{"formula": "one N atom on free-standing monolayer h-BN with a four-atom hole (one N and its three neighbours) whose 6 rim atoms are replaced by O", "xc": "RPBE-D3(0) on r2SCAN+rVV10 geometries", "remark": "r2SCAN+rVV10 missed the one such barrier measured; changing places with one of the sheet's atoms may be far easier; partly strain, at r2SCAN+rVV10's lattice constant", "ETS for permeation (relative to the free atom) [eV]": 0.62, "through-sheet TS energy relative to ½ N2 [eV]": 5.65, "ETS for crossing the sheet vs an adatom on the pristine sheet [eV]": 1.03}
{"formula": "one Zr adatom on unsupported monolayer graphene bearing a divacancy in the 555-777 configuration", "xc": "r2SCAN+rVV10", "remark": "this method missed its lab check", "energy at the penetration transition state, referenced to the free atom [eV]": -0.07, "transition-state energy for passing through the sheet, relative to bulk Zr [eV]": 5.89, "ΔETS for passing through the sheet (ref. adatom on pristine sheet) [eV]": 1.80}
{"formula": "single C atom on free-standing graphene with a 5-7-7-5 (Stone-Wales) defect", "xc": "HSE06-D3(BJ) on r2SCAN+rVV10 geometries", "remark": "r2SCAN+rVV10 missed the one such barrier measured; bonds of the sheet break open; changing places with one of the sheet's atoms may be far easier; partly strain, at r2SCAN+rVV10's lattice constant", "ETS for permeation (relative to the free atom) [eV]": -3.02, "ETS for crossing the sheet vs an adatom on the pristine sheet [eV]": -2.05}
{"formula": "one Hf atom on free-standing monolayer 1T-TiS2 with two S vacancies, one in each face and as close as they can be", "xc": "rev-vdW-DF2 on r2SCAN+rVV10 geometries", "remark": "the same calculation in r2SCAN+rVV10 missed its lab check; the empty opening is metastable", "energy at the penetration transition state, referenced to the free atom [eV]": -5.75, "ΔETS for passing through the sheet (ref. adatom on pristine sheet) [eV]": 0.91}